* O/Mo(1 ML)/W/Mo(110) system subjected to +6% strain: PET-MAD (a learned potential) adsorption energy of atomic oxygen at 1/4 monolayer coverage -4.91 eV, incremental adsorption energy of O from 1/4 to 1/2 ML coverage -4.86 eV, O adsorption energy (θ = 1/2 → 1 ML) -4.32 eV, O–surface stretching frequency at 1/4 ML 417 cm^-1
* oxygen adlayer on an Ir(111) slab strained by -3.5%: PET-MAD (a learned potential) adsorption energy of atomic oxygen at 1/4 monolayer coverage -2.64 eV, incremental adsorption energy of O from 1/4 to 1/2 ML coverage -2.18 eV, O adsorption energy (θ = 1/2 → 1 ML) -0.621 eV, O–surface stretching frequency at 1/4 ML 546 cm^-1
* oxygen chemisorbed on a one-atom-thick cobalt overlayer on the (0001) face of osmium at -4.8 percent strain: BEEF-vdW (Quantum ESPRESSO) adsorption energy of atomic oxygen at 1/4 monolayer coverage -2.85 eV, incremental adsorption energy of O from 1/4 to 1/2 ML coverage -1.93 eV, O adsorption energy (θ = 1/2 → 1 ML) -1.29 eV, ΔWF at 1/4 ML coverage 0.80 eV
* oxygen adlayer on a Pt(111) slab strained by +3%: BEEF-vdW (VASP, free layers: 2, layers: 4) adsorption energy of atomic oxygen at 1/4 monolayer coverage -1.30 eV, incremental adsorption energy of O from 1/4 to 1/2 ML coverage -0.808 eV, O adsorption energy (θ = 1/2 → 1 ML) 0.153 eV, ΔWF at 1/4 ML coverage 0.22 eV
* atomic oxygen on the Pt monolayer supported on Pd(111): the mean of r2SCAN and BEEF-vdW adsorption energy of atomic oxygen at 1/4 monolayer coverage -1.14 eV, incremental adsorption energy of O from 1/4 to 1/2 ML coverage -0.438 eV, O adsorption energy (θ = 1/2 → 1 ML) 0.701 eV, ΔWF at 1/4 ML coverage 0.12 eV, O–surface stretching frequency at 1/4 ML 463 cm^-1, surface–subsurface layer swap energy with adsorbed O -0.11 eV atom⁻¹
* O/Ta(1 ML)/V/Ta(110) system: BEEF-vdW (Quantum ESPRESSO, free layers: 2, layers: 4, spin orbit: False) adsorption energy of atomic oxygen at 1/4 monolayer coverage -4.82 eV, ΔWF at 1/4 ML coverage -0.15 eV
* oxygen adlayer on a Rh(111) slab strained by -3%: PET-MAD (a learned potential) adsorption energy of atomic oxygen at 1/4 monolayer coverage -2.70 eV, incremental adsorption energy of O from 1/4 to 1/2 ML coverage -2.20 eV, O adsorption energy (θ = 1/2 → 1 ML) -0.801 eV, O–surface stretching frequency at 1/4 ML 541 cm^-1
* oxygen chemisorbed on a one-atom-thick molybdenum overlayer on the (0001) face of rhenium at -1.5 percent strain: PET-MAD (a learned potential) adsorption energy of atomic oxygen at 1/4 monolayer coverage -5.64 eV, incremental adsorption energy of O from 1/4 to 1/2 ML coverage -4.94 eV, O adsorption energy (θ = 1/2 → 1 ML) -4.46 eV, O–surface stretching frequency at 1/4 ML 551 cm^-1
* O adsorbed on monolayer Pt on Os/Ti(0001) under -3% strain: BEEF-vdW (Quantum ESPRESSO, free layers: 2, layers: 4) adsorption energy of atomic oxygen at 1/4 monolayer coverage -0.86 eV, incremental adsorption energy of O from 1/4 to 1/2 ML coverage -0.844 eV, O adsorption energy (θ = 1/2 → 1 ML) 0.836 eV, O–surface stretching frequency at 1/4 ML 441 cm^-1
* O/Pt(1 ML)/Ir/Pt(111) system subjected to -2.2% strain: the mean of r2SCAN and BEEF-vdW adsorption energy of atomic oxygen at 1/4 monolayer coverage -0.81 eV, incremental adsorption energy of O from 1/4 to 1/2 ML coverage -0.251 eV, O adsorption energy (θ = 1/2 → 1 ML) 0.737 eV, ΔWF at 1/4 ML coverage 0.37 eV, surface–subsurface layer swap energy with adsorbed O -0.24 eV atom⁻¹
* atomic oxygen on the Sc(0001) surface: r2SCAN (our DFT code, free layers: 2, layers: 4) adsorption energy of atomic oxygen at 1/4 monolayer coverage -6.85 eV, incremental adsorption energy of O from 1/4 to 1/2 ML coverage -6.77 eV, O adsorption energy (θ = 1/2 → 1 ML) -6.71 eV, ΔWF at 1/4 ML coverage -0.03 eV, O–surface stretching frequency at 1/4 ML 281 cm^-1
* O/Ti(1 ML)/Pt/Ti(0001) system: PET-MAD (a learned potential) adsorption energy of atomic oxygen at 1/4 monolayer coverage -7.22 eV, incremental adsorption energy of O from 1/4 to 1/2 ML coverage -7.03 eV, O adsorption energy (θ = 1/2 → 1 ML) -6.37 eV, O–surface stretching frequency at 1/4 ML 464 cm^-1
* O/Ru(1 ML)/Pd/Ru(0001) system subjected to +5% strain: the mean of r2SCAN and BEEF-vdW adsorption energy of atomic oxygen at 1/4 monolayer coverage -3.60 eV, O–surface stretching frequency at 1/4 ML 400 cm^-1, surface–subsurface layer swap energy with adsorbed O -0.009 eV atom⁻¹
* oxygen adlayer on a Cu(111) slab strained by +10%: the mean of r2SCAN and BEEF-vdW adsorption energy of atomic oxygen at 1/4 monolayer coverage -2.07 eV, incremental adsorption energy of O from 1/4 to 1/2 ML coverage -1.03 eV, O adsorption energy (θ = 1/2 → 1 ML) 0.359 eV, ΔWF at 1/4 ML coverage 0.87 eV, surface–subsurface layer swap energy with adsorbed O 0.00 eV atom⁻¹
* oxygen chemisorbed on a one-atom-thick cobalt overlayer on the (111) face of iridium at -4 percent strain: BEEF-vdW (Quantum ESPRESSO) adsorption energy of atomic oxygen at 1/4 monolayer coverage -2.70 eV, incremental adsorption energy of O from 1/4 to 1/2 ML coverage -2.04 eV, O adsorption energy (θ = 1/2 → 1 ML) -1.50 eV, ΔWF at 1/4 ML coverage 0.67 eV
* atomic oxygen on the Zn(0001) surface: BEEF-vdW (Quantum ESPRESSO) adsorption energy of atomic oxygen at 1/4 monolayer coverage -2.02 eV, incremental adsorption energy of O from 1/4 to 1/2 ML coverage -1.32 eV, O adsorption energy (θ = 1/2 → 1 ML) 1.04 eV, ΔWF at 1/4 ML coverage 1.07 eV, O–surface stretching frequency at 1/4 ML 388 cm^-1